crystal, symmetry, case, method, remark, result
Ni, Fm-3m, "adsorbed atomic S on the (111) surface, unreconstructed, with the B step (close-packed, with a triangular microfacet), on the vicinal (332) surface with terraces 11.3 Å wide, one S per 7.3 Å of step, with S in the terrace's middle, in an fcc hollow, bonded to 3 Ni of the terrace", r²SCAN+rVV10 on rescaled PBEsol geometries, -, "S site moment, m(S) 0.1 μ_B"
a-InZnO (In:Zn = 1:1), -, "O atom (bonded to 1 In and 3 Zn at 1.99 to 2.13 Å), quenched sample no. 3, free of defects", DFT (r2SCAN), such values missed their lab check; a learned potential made the glass, ¹⁷O quadrupole coupling constant (C_Q) -2.84 MHz; EFG asymmetry parameter η 0.68
cyclo[C(CH3)(SiCl2)CHCHCHCH] adsorbed on Sc/Si-terminated ScSi(010) (axes c < a < b), -, -, rev-vdW-DF2, "some starts fell apart, so it may be short-lived", adsorbate net charge from Bader charge analysis -1.07 e; change in work function due to adsorption of one adsorbate per 1.16 nm² 0.62 eV; wavenumber of the stiffest harmonic adsorbate mode 3110 cm⁻¹
pristine α-Al₂O₃(0001), -, "ordered monolayer of the thiol C8H18S (R-SH → RS* + H*, R = octyl, H* on a surface anion), molecules packed at 2.56 per nm², 1 to a cell", BEEF-vdW on rev-vdW-DF2 geometries, this kind of calculation missed its lab check; such changes were mostly too negative, "surface-dipole contribution to the work function change on coating (vacuum-level step, no band bending) 1.16 eV"